{"compound": "reaction Si(O)H(OH)(g) + e⁻ → SiH(OH)⁺(g) + O(g) + 2e⁻", "method": "ωB97M-V//ωB97X-D3(BJ)", "remark": "not checked against measurements", "thermochemical threshold at 0 K [eV]": 14.92}
{"compound": "isolated Ga atom dissolved in sp²-bonded a-BN", "system": "E_F = E_CBM − E_g/2", "method": "DD-PBE0 on r2SCAN geometries", "remark": "not checked against measurements; the glass is a bond-switching model", "most stable charge state [e]": 1}
{"compound": "a-InGaZnO4 obtained at a quenching rate of 3 K ps⁻¹", "system": "O atom (bonded to 1 In, 2 Ga and 1 Zn; 3.20 Å from the defect) at an O vacancy holding one H (charge -1; as H on metal; the missing O was bonded to 3 In; nearest metals In at 1.6 Å, In at 2.1 Å, In at 2.2 Å, Ga at 2.9 Å and Ga at 3.5 Å)", "method": "DFT (r2SCAN)", "remark": "such values missed their lab check; a learned potential made the glass; metals trap two of the electrons, and in HSE06 such forms are almost never as stable as charge +1", "NQCC C_Q for ¹⁷O [MHz]": -1.69, "η (EFG)": 0.79}
{"compound": "Al/Sc-terminated Al3Sc(111) with adsorbed CH3CH2CH", "method": "r2SCAN+rVV10//rev-vdW-DF2", "remark": "the same calculation in rev-vdW-DF2 missed its lab check", "E_form using CH4 gas and H2 gas as references [eV]": 1.72}
{"compound": "a-Zr2Al2O7", "system": "one He atom", "method": "transition-state theory on rev-vdW-DF2 on r2SCAN+rVV10 geometries", "remark": "not checked against measurements; a learned potential made the glass; uncertain by an order of magnitude or more; a real film may be far more permeable", "base-10 logarithm of the dilute-gas permeability P in mol/(m s Pa) at 25 °C, median across 5 cells": -48.5, "base-10 logarithm of the dilute-gas permeability P in mol/(m s Pa) at 200 °C, median across 5 cells": -35.6, "base-10 logarithm of the dilute-gas permeability P in mol/(m s Pa) at 400 °C, median across 5 cells": -29.1}
{"compound": "aqueous hydrolysis of the silicon–nitrogen bond by H2O in silicon nitride modeled as the Si(OH)3-NHSiH3 cluster", "system": "neat H₂O, associative path, 3 added explicit H₂O", "method": "PBE0-D3(BJ)/SMD//B3LYP-D4", "remark": "this method missed its lab check; the change with temperature is unreliable; ωB97M-V's Si-N barriers are far below those from measured etch rates", "log10(k_Eyring/s⁻¹) per bond at 80 °C in pure water": -1.0, "log10(k_Eyring/s⁻¹) per bond at 160 °C in pure water": -0.2}
{"compound": "tungsten replacing one silicon atom 4.5 Å beneath the tetragonal MoSi2(110) surface terminated by molybdenum and silicon", "method": "r2SCAN+rVV10 on rescaled rev-vdW-DF2 geometries", "remark": "the same calculation in rev-vdW-DF2 missed its lab check on pure metals", "reaction energy ΔE for host + W(s) → W-substituted host + Si(s) [eV]": 3.50}
{"compound": "non-crystalline SiO2 with 4.1 surface OH groups per square nanometer", "system": "reaction Mo(CO)6 → Mo(CO)5* + CO at a full inhibitor layer of trimethoxy(phenyl)silane (bound by SiPh(OMe)3 + H* → SiC8H11O2* + CH4O; 2.1 per nm²), less one molecule per cell,, supercell area of 1.45 nm²", "method": "r2SCAN+rVV10", "remark": "one patch of a glass that a learned potential made; the reference layer relaxed to a lower form; the slab has a lower form", "q_Bader of the reacting O atom at the transition state [e]": -1.50, "q_Bader of the reacting Mo atom at the transition state [e]": 1.47, "q_Bader of the reacting C atom at the transition state [e]": 1.12}
{"compound": "an isolated pair of neutral S and Ge atoms", "system": "lowest electronic state found, head-on collision, by centre-of-mass energy", "method": "scalar-relativistic PBE0", "remark": "not checked against measurements", "apsis of the collision at 1 eV [Å]": 1.539, "apsis of the collision at 3 eV [Å]": 1.495, "apsis of the collision at 10 eV [Å]": 1.383, "apsis of the collision at 30 eV [Å]": 1.206, "apsis of the collision at 100 eV [Å]": 0.943, "apsis of the collision at 300 eV [Å]": 0.710}
{"compound": "amorphous In-Ga oxide (In:Ga = 1:5)", "system": "H atom (neighbours Ga at 1.55 Å (which has 4 O), Ga at 2.04 Å (4 O); nearest O at 2.47 and 2.53 Å) at an O vacancy holding one H (charge -1; as H on metal; the missing O was bonded to 3 Ga; nearest metals Ga at 2.1 Å, Ga at 2.2 Å, Ga at 2.3 Å, Ga at 3.1 Å and Ga at 3.7 Å)", "method": "LAK on r2SCAN geometries", "remark": "such values missed their lab check, which had only other elements; a learned potential made the glass; metals trap two of the electrons, and in HSE06 such forms are almost never as stable as charge +1; includes a lasting rearrangement of the glass", "²H quadrupole coupling constant C_Q [MHz]": 0.100, "η (EFG)": 0.04}
{"compound": "fluorinated monoclinic HfO2(-111), with 18.3 F per nm²", "system": "surface F atom (bonded to 3 Hf; 1.4 Å below the surface's top heavy atom; one of 3 alike)", "method": "PBEsol ΔSCF on r2SCAN+rVV10 geometries", "remark": "its lab check passed, but had no case like this; the surface is metastable, as it has a lower form", "F 1s BE (vs. E_vac, one-point calibration to experiment) [eV]": 693.67}
{"compound": "non-crystalline In-Ga oxide of metal composition In:Ga = 2:1", "system": "H atom (of a hydroxyl; nearest O at 0.978 and 1.81 Å; its O has Ga at 1.91 Å (which has 5 O), Ga at 2.08 Å (5 O), In at 2.52 Å (6 O)) at interstitial H (charge +1; as a hydroxyl; nearest metals Ga at 2.4 Å, In at 2.4 Å, Ga at 2.6 Å, Ga at 2.6 Å and In at 2.8 Å)", "method": "HSE06 on r2SCAN geometries", "remark": "such values missed their lab check, which had only other elements; a learned potential made the glass; includes a lasting rearrangement of the glass", "²H quadrupole coupling constant C_Q [MHz]": 0.250, "η (EFG)": 0.10}
{"compound": "the gas-phase dissociative ionization e⁻ + COBr → CBr + O⁺ + 2 e⁻", "method": "ωB97M-V//ωB97X-D3(BJ)", "remark": "not checked against measurements; unsure, as CCSD(T) disagrees", "thermochemical threshold at 0 K [eV]": 21.45}
{"compound": "reaction PtF6(g) + e⁻ → PtF5(g) + F⁻(g)", "method": "B2GP-PLYP-D3(BJ)//ωB97X-D3(BJ)", "remark": "not checked against measurements", "thermochemical threshold at 0 K [eV]": -1.13}
{"compound": "an O vacancy with added N near the interface of amorphous HfO2 on amorphous InGaZn4O7", "system": "2.7 Å into the amorphous InGaZn4O7 from interface 1", "method": "TASK", "remark": "one site in one model; the glass itself may hold the carrier; includes a wider rearrangement of the stack; the same calculation in HSE06 missed its lab check", "+2/0 CTL referenced to the VBM of amorphous InGaZn4O7 [eV]": 0.78}
{"compound": "Rh", "space_group": "Fm-3m", "system": "stretched along [100] with all other stress components relaxed to a constant 4 GPa hydrostatic pressure, stress and strain in excess of their hydrostatic values", "method": "DFT (PBEsol)", "true stress in tension at 1% strain [GPa]": 3.59, "true stress in tension at 2.5% strain [GPa]": 8.80, "true stress in tension at 5% strain [GPa]": 16.8, "true stress in tension at 7.5% strain [GPa]": 23.9, "true stress in tension at 10% strain [GPa]": 29.6}
{"compound": "Ru_6 cluster on graphene", "system": "most stable structure located, not reacted with the substrate", "method": "rev-vdW-DF2", "remark": "the same calculation in r2SCAN+rVV10 missed its lab check", "binding energy per atom relative to isolated adatoms (positive = bound) [eV]": 2.32, "formation energy per metal atom (reference: bulk metal) [eV]": 3.01, "binding energy per atom relative to free atoms (positive = bound) [eV]": 4.15, "reaction energy for dissociation into adsorbed fragments of 4 and 2 atoms [eV]": 4.78, "reaction energy for dissociation into adsorbed fragments of 3 and 3 atoms [eV]": 4.79}
{"compound": "gas-phase reaction SiMe3(NC4H8) + NH3 → SiMe3(NH2) + pyrrolidine", "system": "NC4H8: pyrrolidino", "method": "PBE0-D3(BJ)", "remark": "not checked against measurements; the barrier from the reactants' complex may be much higher", "apparent enthalpy barrier of the single step at 298 K, relative to infinitely separated reactants [kJ/mol]": 121.3, "ΔS^‡ of the elementary step at 298 K and 1 bar, vs. separated reactants [J/(mol K)]": -167}
{"compound": "B-Ta2O5", "system": "substitutional C impurity at the O site, 8f position, CN = 2 (Ta), average neighbour distance 1.92 Å", "method": "DD-RSH-CAM", "remark": "this charge state isn't settled", "closest carbon–tantalum distance, charge state -2 [Å]": 1.86, "carbon displacement from the lattice site in the -2 charge state [Å]": 0.39}
{"compound": "Ru", "space_group": "P63/mmc", "system": "atomic O_ads on the (0001) face, non-reconstructed (01-19) vicinal with terraces of mean width 10.5 Å bounded alternately by A and B steps, O decorating the close-packed A step (square-faceted riser) at a line density of 1 per 8.1 Å, hcp hollow site with 2 step-edge and 1 terrace Ru neighbors", "method": "RPBE on rescaled PBEsol geometries", "remark": "not checked against measurements", "relative energy ΔE with respect to the most favorable terrace site [eV]": -0.03}
{"compound": "the asymmetric 87° grain boundary (1 -1 4)/(-1 1 -1) in L10 TiAl", "method": "DFT (r2SCAN)", "remark": "not checked against measurements; sensitive to the k-points; its electronic or magnetic state is unsure", "interfacial energy of the grain boundary [J m-2]": 1.29}
{"compound": "non-crystalline In-Zn oxide of metal composition In:Zn = 1:2", "system": "In atom (bonded to 6 O at 2.14 to 2.27 Å) (the higher in coupling of 2 such), non-defective cell, melt-quench realization 2", "method": "DFT (r2SCAN)", "remark": "such values missed their lab check, which had only other elements; a learned potential made the glass", "C_Q (e²qQ/h) of ¹¹⁵In [MHz]": 106, "η (EFG)": 0.48}
{"compound": "an isolated pair of neutral Cr and Tc atoms", "system": "lowest electronic state found, relative to the separate atoms", "method": "scalar-relativistic Hartree-Fock", "remark": "not checked against measurements", "potential energy of interaction with the atoms 1.2 Å apart [eV]": 39.88, "potential energy of interaction with the atoms 1.3 Å apart [eV]": 25.64, "potential energy of interaction with the atoms 1.4 Å apart [eV]": 17.09, "potential energy of interaction with the atoms 1.5 Å apart [eV]": 12.00, "potential energy of interaction with the atoms 1.6 Å apart [eV]": 8.793, "potential energy of interaction with the atoms 1.8 Å apart [eV]": 4.925}
{"compound": "zinc-blende GaAs", "space_group": "F-43m", "system": "Ge on As's site, charge -1, atom: As with 4 Ga at 2.44 to 2.47 Å, 4.0 Å from the defect", "method": "DFT (r2SCAN)", "As Bader charge q (ground state) [e]": -0.67, "shift in the QTAIM atomic charge of As from its value in the defect-free crystal [e]": 0.00}
{"compound": "La2Zn17", "space_group": "R-3m", "system": "r2SCAN-optimized geometry", "method": "PBEsol + Boltzmann transport with a constant mean free path", "remark": "the same calculation in r2SCAN missed its lab check", "ordinary low-field Hall coefficient R_H for B ∥ a at 295 K (negative for electrons) [×10⁻¹⁰ m³/C]": 3.60, "initial slope dρ_H/dB of the ordinary Hall resistivity at 295 K for B ∥ c (negative if electron-like) [×10⁻¹⁰ m³/C]": 3.53, "ordinary Hall coefficient R_0 in the weak-field limit at 295 K, averaged over directions (negative for electron-like carriers) [×10⁻¹⁰ m³/C]": 3.58}
{"compound": "interstitial hydrogen in amorphous indium gallium zinc oxide (In:Ga:Zn = 2:3:1)", "system": "174-atom supercell, sample 7", "method": "DD-PBE0", "remark": "a learned potential made the glass; not checked against measurements", "(+1/-1) CTL below the CBM (minimum-energy site for each charge, hydridic H only at -1) [eV]": -0.36, "energy of the conduction band minimum relative to the (+1/-1) transition level, between each charge state's most favourable site [eV]": -0.31}
{"compound": "gas-phase release of a singly charged hydrogen cation from TaHF3⁺ to form TaF3", "method": "ωB97M-V//ωB97X-D3(BJ)", "remark": "not checked against measurements", "reaction energy for dissociation at 0 K [eV]": 8.33}
{"compound": "Al(CH2CHCH2)(ads) → Al(ads) + CH2CHCH2(ads) on RhAl(110) with mixed Al/Rh termination", "method": "RPBE//rev-vdW-DF2", "remark": "this method puts whole depositions too far uphill", "ΔE of reaction with adsorbates at infinite separation [eV]": 0.44}
{"compound": "AlMe2Cl adsorbed on GaN(0001), with OH on three in four of the top Ga atoms and H2O on the rest", "system": "coverage 0.95 per nm², intact", "method": "r2SCAN+rVV10", "remark": "the slab has an unscreened polarization field; the surface is metastable, as it has a lower form", "shortest interfacial Al-O bond, adsorbate Al to substrate O [Å]": 1.87, "closest H···Cl hydrogen-bonding contact, surface O-H as donor [Å]": 2.25, "maximum change in Al–Cl bond length upon adsorption [Å]": 0.122, "maximum change in Al–C bond length upon adsorption [Å]": 0.031}
{"compound": "gas-phase reaction Si(CH3)2(N(CH3)2)2 + Si(OCH3)(OSiH3)3 → Si(CH3)2(N(CH3)2)(OSi(OSiH3)3) + N(CH3)3", "system": "second reactant: a molecular model of a methoxy group; surface modeled: silica", "method": "transition-state theory with Eckart tunneling on PW6B95-D3(BJ)//ωB97X-D3(BJ)", "remark": "not checked against measurements", "log₁₀ of the rate coefficient in cm³ molecule⁻¹ s⁻¹ at 100 °C in the high-pressure limit": -54.5, "log₁₀ of the rate coefficient in cm³ molecule⁻¹ s⁻¹ at 200 °C in the high-pressure limit": -46.8, "log₁₀ of the rate coefficient in cm³ molecule⁻¹ s⁻¹ at 300 °C in the high-pressure limit": -41.7, "log₁₀ of the rate coefficient in cm³ molecule⁻¹ s⁻¹ at 400 °C in the high-pressure limit": -38.1}
{"compound": "first saddle point on the reaction path for Ti–O bond rupture by HCl in water-solvated Ti(OH)3-OTi(OH)3 (cluster model for TiO2)", "system": "3 further explicit waters, etchant at 1 mol/L, its parts already together, a path on which the metal first binds the new group; at this point: Ti-Cl forms", "method": "B3LYP-D4/C-PCM", "length of the Ti–O bond to the leaving group [Å]": 1.844, "magnitude of the imaginary vibrational frequency [cm-1]": 136, "forming Ti–Cl bond distance [Å]": 3.036, "angle θ between the incipient bond and the bond to the leaving group (LG) [°]": 83}
{"compound": "perovskite SrZrO3 with 4 Ba for Sr in 8 formula units", "system": "one quasi-random cell, stress-free", "method": "DFT (LDA)", "remark": "not checked against measurements", "total energy minus the combined energy of 0.5 SrZrO3 and 0.5 BaZrO3, each in the perovskite structure [meV per formula unit]": 57.5}